First-principles data

Formula & Space group & System & Method & Result \\
\hline
wurtz-stannite Ag$_{2}$CdGeS$_{4}$ & - & - & r²SCAN & net moment 0.00 μB per atom \\
ZrAg$_{4}$As$_{3}$ & Cmcm & - & r2SCAN+rVV10 & net moment 0.00 μB per atom \\
OsNbO4 & C2/m & - & r²SCAN & energy of formation -1.90 eV per atom \\
LiMn$_{2}$O$_{4}$ & P2$_{1}$3 & ion: Li, by: vacancy, directions: 1 & a search for hops corrected in HSE06 (with a learned potential, which alone relaxed some or all structures) & migration barrier for Li by vacancies along the easiest path, by HSE06 0.76 eV \\
InSn$_{2}$Sb (001) & Pmmn & - & r2SCAN+rVV10 & ionization potential 4.25 eV \\
Co$_{2}$NiGa$_{3}$ & P$\bar{3}$m1 & - & r²SCAN & largest atomic moment 0.95 μB; magnetisation 0.31 T; size of the spin polarisation at Fermi level 17 %; lead of parallel spins over the best other order 28 meV per magnetic atom \\
Ti$_{4}$MnBi$_{2}$ (110) & I4/mcm & - & r²SCAN & work function 4.78 eV \\
Ru$_{2}$VO$_{4}$F$_{2}$ & Pmn2$_{1}$ & - & r2SCAN+U & volume 10.9 Å³ per atom \\
Pd3B2 & P21/c & - & r²SCAN & volume 12.1 Å³ per atom \\
Cu$_{9}$Mg$_{8}$Fe$_{3}$Sb$_{4}$O$_{27}$ & P321 & - & r2SCAN+U & energy of formation -1.85 eV per atom \\
ScVN$_{2}$ & I4$_{1}$/amd & - & r²SCAN & density 5.09 g/cm³; energy above competing phases 91 meV/atom; cohesive energy 6.25 eV/atom; states at Fermi level 0.17 per eV per atom \\
YMo$_{3}$O$_{6}$ & Ia$\bar{3}$ & - & r2SCAN+U & energy of formation -2.32 eV per atom \\